DFT results

When the reaction Al* + F* + SiBr4(g) → AlBr* + SiFBr3(g) at a top Al atom (originally bonded to 4 F and 2 O) on amorphous AlOF (in a rebuilt form of the surface, 1.39 nm² cell) is calculated with r2SCAN+rVV10 (remark: not checked against measurements; one site of one small amorphous model), the ΔE_rxn for the ligand-uptake step is -0.33 eV.
We ran ωB97M-V//ωB97X-D3(BJ) on gaseous AlH2(SH) (name: dihydrido(sulfanyl)aluminium) (remark: not checked against measurements) and found that its ionization energy without geometry relaxation is 10.27 eV, its adiabatic ionisation potential (AIP) is 9.71 eV, its adiabatic electron affinity (AEA) is 0.32 eV and its anion vertical detachment energy is 1.15 eV.
We ran r2SCAN + SOC on Hf3Sb (I-4) (r2SCAN structure) and found that its Sharvin conductance per unit area through the (001) plane is 0.206 ×10¹⁵ S/m², its Sharvin conductance per unit area through the (100) plane is 0.130 ×10¹⁵ S/m², its Sharvin conductance per unit area through the (110) plane is 0.134 ×10¹⁵ S/m², its Sharvin conductance per unit area through the (101) plane is 0.197 ×10¹⁵ S/m² and its Sharvin conductance per unit area through the (111) plane is 0.191 ×10¹⁵ S/m².
When an O atom (bonded to 2 Ga and 1 Zn; 2.94 Å from the defect) at an O vacancy (charge 0; the missing O was bonded to 1 In, 1 Ga and 2 Zn; nearest metals In at 1.6 Å, Zn at 1.8 Å, Ga at 2.3 Å, Zn at 2.8 Å and Ga at 3.4 Å) in a-InGaZnO4 obtained at a quenching rate of 270 K ps⁻¹ is calculated with LAK on r2SCAN geometries (remark: such values missed their lab check; a learned potential made the glass), the C_Q(¹⁷O) is 5.05 MHz.